DFT results

SevenNet-0 (machine-learned potential) run on tetragonal BiCa2F in P4/nmm, (100) surface, 11.6-Å-thick slab finished: surface energy = 0.34 J/m2
r2SCAN+rVV10 run on BaPbHgO2Br2 in Cm, neutral O vacancy (4-fold site), 28-atom cell, from the pure elements finished: defect formation energy = 2.71 eV